First-principles data

crystal; symmetry; case; functional; remark; result
aluminum; Fm-3m, cubic; cleavage along a (111) plane doped with Be at Al sites, beryllium sheet concentration 3.63/nm², equivalent to 1 in every 4 primitive planar cells, neutral supercell, split at an interlayer distance of 2.30 Å and then relaxed, Be on the exposed face; DFT-r2SCAN; -; "Bader charge of Be 0.18 e; shortest Be-Al distance 2.589 Å; height of Be above the outermost host atom -0.27 Å"
alpha-beryllium oxide; -; beryllium–oxygen divacancy (VBe–VO), charge -2, atom: Be with 3 O at 1.69 to 1.71 Å, 1.5 Å from the defect; DFT-r2SCAN; leaves out electrons in basins with no nucleus; "Bader charge of Be (ground state) 1.35 e; change in the Bader charge of Be (from the perfect crystal) -0.37 e"